First-principles data

r2SCAN gives SnSi5C3Ge3 (Cm) a volume of 16 Å3/atom.
PET-OMAD-S (machine-learned potential) predicts that tetragonal W$_{5}$Si$_{3}$ (uniaxially strained by +1% along [001]) has a volume of 14 Å3/atom.
SevenNet-0 (machine-learned potential) predicts that Ti$_{2}$MgSrO$_{6}$ (#107) has a volume of 14 Å3/atom.
PET-OMat-S (machine-learned potential) predicts that Nb3WO8 (Immm) (-1% uniaxial strain along [010]) has a volume of 12 Å3/atom.
PBE+U gives SrMnSi2O7 (Cmcm) a volume of 13 Å3/atom.
SevenNet-l3i5 (machine-learned potential) gives ZnCdTe$_{2}$ (#166) a volume of 26 Å3/atom.
LDA predicts that NiPdSi$_{2}$ (#31) has a volume of 13 Å3/atom.
PBE gives PtIrSi$_{2}$ (#11) a volume of 15 Å3/atom.